First-principles data

Compound, Space group, Case, Theory, Remark, net magnetic moment μ [μB per atom]
calcium iridate (CaIrO3), "R-3, No. 148", "(0001) face, 19.4-Å-thick slab", TASK, -, 0.20
scandium iron carbide (Sc3FeC4), "Immm, No. 71", -, GGA-PBEsol, -, 0.07
U-Ir-In compound U2Ir2In, "P4/mbm, No. 127", "(100) face, 3.8-Å-thick slab", PBEsol+SOC, -, 0.63
Fe-Co-Pd compound Fe5Co3Pd2, "P4/mmm, No. 123", "(110) face, 7.7-Å-thick slab", r²SCAN, -, 2.16
UPt3, P63/mmc, "(0001) surface, 9.9 Å film", r²SCAN, -, 0.47
MnAlSi, I4mm, "(110) surface, 4.2 Å film", rVV10, -, 0.66
cerium titanium germanide (CeTiGe), "P4/nmm, No. 129", -, GGA-PBEsol, -, 0.06
Sc-Co-Cu compound Sc3CoCu2, "Cmmm, No. 65", -, HSE, -, 0.01
scandium manganese germanide (ScMnGe), "P-62m, No. 189", "(10-10) face, 11.3-Å-thick slab", HSE, -, 1.25
iron copper oxide (FeCuO3), "R-3, No. 148", -, r2SCAN+rVV10, not the ground state, 0.60
V-Pd compound V2Pd5, "C2/c, No. 15", "(001) face, 10.5-Å-thick slab", HISS, -, 0.84
hexagonal perovskite cesium trichlorovanadate(II), -, "(11-20) face, 7.2-Å-thick slab", r2SCAN+rVV10, not the ground state, 0.60
Co-Ni-Cu compound CoNiCu2, "P3m1, No. 156", "(11-20) face, 7.4-Å-thick slab", HSE, -, 0.73
Co-Ga-Al-Zn compound Co3GaAl2Zn, "C2/m, No. 12", -, GGA-PBEsol, -, 0.07
CuTa2O6, Imm2, -, HSEsol, -, 0.11
Co-Ni compound CoNi, -, "slab cut parallel to the (001) plane, film thickness ca. 8 Å, Miller–Bravais indices {10-11} in the underlying hexagonal lattice", OFR2, -, 1.23